Computed values

zinc-blende SiGe, Si vacancy defect adjacent to a P substitutional on Ge, an ordered alloy, charge 0, spin 1/2, about Cs symmetry, nucleus: Ge with 3 Si at 2.40 Å, with the most spin
functional: HSE06 hybrid DFT
remark: the isotropic part lacks core polarization
germanium-73 hyperfine tensor eigenvalue closest to zero: -150 MHz
⁷³Ge principal hyperfine coupling constant of intermediate magnitude: -150 MHz
largest-magnitude principal value of the ⁷³Ge hyperfine tensor: -213 MHz

Si(100)-(2×1), with one OH and one H on each dimer, and every OH on the same side of the row, reaction O-H* + MgCp2 → O-Mg(C5H5)* + CpH (first ligand exchange), 1.18 nm² cell
functional: r2SCAN+rVV10
remark: not checked against measurements; a ligand has slipped in that state
E_ads before reaction (negative = bound): -0.74 eV

clean (110) surface of molybdenum, C atom (in C8H13Pt; bonded to 3 C, and to Mo of the surface) of the adsorbed product of the step Pt(MeCp)Me3 → Pt(MeCp)Me2* + Me*, adsorbed at a surface density of 0.89 × 10¹⁴ per cm²
functional: PBEsol ΔSCF on r2SCAN+rVV10 geometries
remark: its lab check passed, but had no case like this; the product may have lower forms
C 1s core-level binding energy relative to E_F (calibrated against one experimental peak): 284.20 eV

4H-silicon carbide [No. 186], Fe substitutional on Si, 4H, Si(h) site, q = +1, 1 unpaired e⁻, no phonon–carrier scattering, defect density 1e20 cm⁻³, RTA at 300 K
functional: HSE06 (partly with r2SCAN force constants) + T-matrix and Boltzmann transport
remark: the same calculation in r2SCAN missed its lab check on dopants that give free carriers; the defect's scattering is probably a little low; leaves out scattering by the defect's spin or reorientation; from a small supercell, whose images affect the defect strongly
cut-off frequency below which phonon modes account for 50% of the lattice heat conduction: 2.7 THz
phonon MFP at 50% thermal conductivity accumulation: 1400 nm

amorphous multicomponent oxide with In, Ga and Zn cations in a mole ratio of 1:3:2, Ga atom (bonded to 4 O at 1.78 to 1.88 Å), sample 3, generated by quenching, no defect introduced
functional: HSE06 on r2SCAN geometries
remark: such values missed their lab check; a learned potential made the glass
⁷¹Ga quadrupole coupling C_Q (eQV_zz/h): -19.4 MHz

the gas-phase ligand exchange CuCl + SiH2Cl2 → CuH + SiHCl3
functional: transition-state theory with Eckart tunneling on r2SCAN-D4//ωB97X-D3(BJ)
remark: not checked against measurements
log₁₀ of the second-order rate constant (cm³ molecule⁻¹ s⁻¹) in the infinite-pressure limit at 100 °C: -12.3
log₁₀ of the second-order rate constant (cm³ molecule⁻¹ s⁻¹) in the infinite-pressure limit at 200 °C: -11.8
log₁₀ of the second-order rate constant (cm³ molecule⁻¹ s⁻¹) in the infinite-pressure limit at 300 °C: -11.5
log₁₀ of the second-order rate constant (cm³ molecule⁻¹ s⁻¹) in the infinite-pressure limit at 400 °C: -11.5

(110) face of rutile TiO2 without adsorbates, reaction Ti* + 4 CH3COOH(g) → Ti vacancy holding 4 H + Ti(CH3COO)4(g) at a top Ti atom (originally bonded to 5 O), cell area 1.15 nm²
functional: ωB97M-V//r2SCAN+rVV10
remark: r2SCAN+rVV10 missed its lab check on which materials etch; sensitive to the slab's thickness
total reaction energy per atom removed: -1.32 eV

amorphous In-Ga-Zn oxide (In:Ga:Zn = 1:1:2), O atom (bonded to 1 In, 1 Ga and 1 Zn; 2.84 Å from the defect) at interstitial H (charge -1; as a hydroxyl; nearest metals Zn at 2.3 Å, Zn at 2.3 Å, Ga at 2.5 Å, Ga at 2.8 Å and In at 3.0 Å)
functional: r2SCAN meta-GGA
remark: not checked against measurements; a learned potential made the glass; metals trap two of the electrons, and in HSE06 such forms are almost never as stable as charge +1; without the cell's charged background, about 0.2 eV higher per unit of positive charge; with the core hole its sign may differ
initial-state ΔBE(O 1s) vs. the O mean in the defect-free film: -0.73 eV
O 1s BE shift (initial state only, same atom, defective minus pristine): -0.47 eV

hydrogen loss from adsorbed CH3CH2CHC (CH3CH2CHC* → CH3CHCHC* + H*) on the Ni/Si-terminated NiSi(010) slab with bulk axes b < a < c
functional: r2SCAN+rVV10//rev-vdW-DF2
remark: not checked against measurements
energy change of the surface reaction, each species adsorbed on its own: -0.41 eV

a-InGaZnO4 cooled at a rate of 3 × 10¹² K/s, metal with a share of the trapped electrons at an O vacancy holding one H (charge -1; with two electrons trapped on metals)
functional: HSE06 ΔSCF on r2SCAN geometries
remark: not checked against measurements; a learned potential made the glass; most sites may ionize in a larger cell; some sites include a lasting rearrangement of the glass; most sites are probably less stable than at charge +1
Ga 2p ΔBE spread (1σ over the 14 selected sites that are Ga): 0.23 eV

AlI adsorbate on Al3Ta(110), Al-terminated
functional: detailed balance with unit sticking on r2SCAN+rVV10//rev-vdW-DF2
remark: the same calculation in rev-vdW-DF2 missed its lab check on binding energies; the surface itself rearranges; some starts fell apart, so it may be short-lived
log10(k_d/s⁻¹) for desorption at 200 °C: -4.2
log10(k_d/s⁻¹) for desorption at 300 °C: -0.7
log10(k_d/s⁻¹) for desorption at 400 °C: 1.8

regular Ga-O bond near the a-Al2O3/a-InGaZn4O7 interface, 0.3 Å into the amorphous InGaZn4O7 from interface 1, total charge 0, reaction: Ga-O + H2 → Ga-H + H-O
functional: r2SCAN+rVV10
remark: one path at one site in one model; an end point may not be fully relaxed; the products have a lower arrangement; not checked against measurements
reverse activation energy: 0.29 eV
reaction energy (negative = exothermic): 0.69 eV

an O vacancy in amorphous In-Ga-Zn oxide (In:Ga:Zn = 1:3:6), 154-atom sample no. 7
functional: HSE06 (relaxed in HSE06) + transition-state theory with r2SCAN prefactors
remark: a learned potential made the glass; not checked against measurements
log10 D (cm²/s) at 100 °C, E_F at the CBM, with trapping in charge state 0: -33.2
log10 D (cm²/s) at 200 °C, E_F at the CBM, with trapping in charge state 0: -26.6
log10 D (cm²/s) at 300 °C, E_F at the CBM, with trapping in charge state 0: -22.2
log10 D (cm²/s) at 400 °C, E_F at the CBM, with trapping in charge state 0: -19.2

gaseous SnMe3(NHMe)⁻, doublet, anion of: trimethyl(methylamido)tin
functional: ωB97X-D3(BJ)
remark: the ion is at best metastable
highest methyl ligand spin population (Hirshfeld): 0.22
Hirshfeld spin population on the methylamido ligand: 0.26

the reaction CCCCC* → CCCC* + C* on Al-terminated Al3Ti(110)
functional: rev-vdW-DF2
remark: this method missed its lab check
activation barrier relative to the adsorbed reactant: 1.09 eV

gas-phase reaction ScF → Sc + F
functional: ωB97M(2)//PBE0-D3(BJ)
remark: not checked against measurements; a ground state's spin is unsure
BDE_298: 588.7 kJ mol⁻¹

gas-phase dissociation ZnCl(OPh)⁻ → Zn(OPh)⁻ + Cl
functional: ωB97M-V//ωB97X-D3(BJ)
remark: not checked against measurements
energy change on dissociation at 0 K: 3.35 eV

the gas-phase dissociative ionization e⁻ + SnEt2Cl2 → SnEtCl2⁺ + C2H5 + 2 e⁻
functional: ωB97M-V//ωB97X-D3(BJ)
remark: not checked against measurements
thermochemical threshold at 0 K: 10.37 eV

Ga + W system (two neutral atoms in free space), collision: head-on, energy: CM frame, electronic state: lowest found
functional: scalar-relativistic PBE0
remark: not checked against measurements
r_min(E = 300 eV): 0.882 Å
r_min(E = 1000 eV): 0.660 Å
r_min(E = 3000 eV): 0.485 Å

5-layer stack of WSe2 in AbA BcB CbC BcB CaC stacking, anion positions in capital letters, lowest atomic plane first
functional: DFT-LDA
remark: not checked against measurements
VBM energy with the top-side vacuum level set to zero: -5.133 eV
E_CBM − E_vac (top side): -4.183 eV

a-SiO2 with a surface Si-CH3 concentration of 4.1 × 10¹⁴ cm⁻², etch step (*O)2Si(CH3)2 + HF(g) + HF(g) → (*O)SiF(CH3)2 + *OH + HF(g) (HF breaking the Si-O back bond, with a second HF as the proton's relay), fourfold-coordinated Si, initially 1.64/1.65 Å from its O neighbors and 1.84/1.85 Å from its C neighbors, 1.65 Å bond dissociates, 1.45 nm² simulation cell
functional: r2SCAN+rVV10
remark: one patch of a glass that a learned potential made; one site of one small amorphous model
theoretical E_g of the thin slab before reaction, surface states included: 6.14 eV

C at the Σ5 (210)[001] symmetric tilt grain boundary in bcc Nb, one solute atom per 0.98 nm²
functional: r2SCAN meta-GGA
remark: this method missed its lab check
impurity segregation energy at the preferred site with respect to an interstitial position in bulk Nb (negative = exothermic): -0.74 eV

CpH adsorbed on Al-terminated θ-CuAl2(001)
functional: detailed balance with unit sticking on rev-vdW-DF2
remark: this method missed its lab check on binding energies
log10(k_d/s⁻¹) for desorption at 200 °C: 2.3
log10(k_d/s⁻¹) for desorption at 300 °C: 5.0
log10(k_d/s⁻¹) for desorption at 400 °C: 6.9

the gas-phase reaction TiCl4 + C6H5OH → Ti(OC6H5)Cl3 + HCl, second reactant: a molecular model of a phenolic hydroxyl; surface modeled: an oxidised carbon mask, or a resist
functional: PW6B95-D3(BJ)//ωB97X-D3(BJ)
remark: not checked against measurements
singlet TS enthalpy relative to isolated reactants (T = 298 K): 33.2 kJ mol⁻¹

surface step H2O* + Br* → HBr* + OH* on the (110) face of tungsten
functional: optB88-vdW//rev-vdW-DF2
remark: not checked against measurements
energy change of the surface reaction, each species adsorbed on its own: 1.14 eV

Al(C2H5)3* + TiF4* ⟶ Al(C2H5)3F* + TiF3* step at the Al-terminated γ-TiAl (110) slab
functional: harmonic transition-state theory on r2SCAN+rVV10//rev-vdW-DF2
remark: the same calculation in rev-vdW-DF2 missed its lab check on barriers; only an estimate, as no saddle converged; the slab's lower magnetic state isn't used
log10(k_f/s⁻¹) at 200 °C, per site at unit coverages: 2.6
log10(k_f/s⁻¹) at 300 °C, per site at unit coverages: 4.4
log10(k_f/s⁻¹) at 400 °C, per site at unit coverages: 5.7

gas-phase dissociation InMe2(iBu)⁻ → InMe2 + iBu⁻
functional: ωB97M-V//ωB97X-D3(BJ)
remark: not checked against measurements
energy change on dissociation at 0 K: 2.82 eV

the reaction Ir(MeCp)(chd)* + O* → Ir(MeCp)* + cyclo[CH(O)CHCH2CH2CHCH]* on Ir(211), chd: 1,3-cyclohexadiene
functional: r2SCAN+rVV10//rev-vdW-DF2
remark: the same calculation in rev-vdW-DF2 missed its lab check; a much lower path may exist; only an estimate, as no saddle converged
E_act vs. separately adsorbed reactants: 2.95 eV

the aqueous cleavage of the Si-H bond of Si(SiH3)(NH2)(OH)-H (a cluster model of silicon with nitrogen) by water, 3 further explicit waters, in pure water, associative path
functional: B3LYP-D4/C-PCM
remark: this method missed its lab check; probably overstates the barrier, as another protonated group would leave first
G(top) − G(bottom) at 25 °C for the two points that set the ωB97M-V barrier: 78.9 kJ mol⁻¹

Ru2Al3 [No. 139], Al excess of 0.2 at.%
functional: PBEsol + transition-state theory with r2SCAN vibrations
remark: the same calculation in r2SCAN missed its lab check on diffusion in compounds; uses lower magnetic states in which it wasn't relaxed; a lower path may exist
activation energy for net-transport (non-tracer) diffusion of Ru in the basal plane at 300 °C: 3.07 eV
log10 of the mass-transport (not tracer) diffusion coefficient of Ru in cm²/s at 100 °C in the basal plane: -46.2
log10 of the mass-transport (not tracer) diffusion coefficient of Ru in cm²/s at 300 °C in the basal plane: -31.9
log10 of the mass-transport (not tracer) diffusion coefficient of Ru in cm²/s at 400 °C in the basal plane: -27.9

dissociation of adsorbed Al(C2H5)Cl2 into adsorbed Al(C2H5)Cl and Cl on the Al/Sc-terminated Al3Sc(111) surface
functional: harmonic transition-state theory on optB88-vdW//rev-vdW-DF2
remark: the same calculation in rev-vdW-DF2 missed its lab check on barriers
log10(k_1/s⁻¹), forward step, T = 200 °C: 11.9
log10(k_1/s⁻¹), forward step, T = 300 °C: 12.1
log10(k_1/s⁻¹), forward step, T = 400 °C: 12.2
common logarithm of the rate constant of the back reaction in s⁻¹ per site, at 300 °C and unit coverages: 10.5
log10 of the reaction probability per gas-surface collision at 300 °C: 0.0

an isolated pair of neutral Nb and Cd atoms, lowest electronic state found
functional: scalar-relativistic r2SCAN
relative energy E_rel of the second-lowest vs. the lowest electronic configuration found at 0.8 Å: 0.02 eV
relative energy E_rel of the second-lowest vs. the lowest electronic configuration found at 0.9 Å: 0.05 eV
relative energy E_rel of the second-lowest vs. the lowest electronic configuration found at 1 Å: 0.22 eV
relative energy E_rel of the second-lowest vs. the lowest electronic configuration found at 1.1 Å: 0.22 eV
relative energy E_rel of the second-lowest vs. the lowest electronic configuration found at 1.2 Å: 0.04 eV
relative energy E_rel of the second-lowest vs. the lowest electronic configuration found at 1.3 Å: 0.31 eV